Ca8GeSn2 in C2/m | DFT (r2SCAN) | maximum ρλ over the transport axes: 71.4 ×10⁻¹⁶ Ω m² | current spin polarisation P: 26 %
AuGeTeO6 in C2/c | DFT (r2SCAN) | modulus of elasticity in shear: 45.6 GPa | tensile modulus: 121 GPa | Poisson's coefficient ν: 0.32 | D_calc: 7.41 g/cm³ | hydrostatic bulk modulus: 101 GPa | universal elastic anisotropy (A_U): 1.5